DFT results

1. CdSe0.875Te0.125/Cd0.3125Mg0.6875S0.9375Se0.0625 heterojunction, strained to Zn0.375Cd0.625Se (110): HSE06 with spin–orbit coupling barrier height for electrons going from the first layer to the second layer 0.638 eV, barrier height for holes going from the first layer to the second layer 1.17 eV, calculated energy gap of the first layer 1.17 eV, calculated energy gap of the second layer 2.97 eV
2. CuAu(101) on TaN(10−10) (tungsten carbide structure): r²SCAN+rVV10 work of separation W_sep 1.69 J/m^2, adhesion work (no more than twice the surface energy of the metal) 1.69 J/m^2, wetting angle θ 78.6 deg, interfacial distance 2.05 Å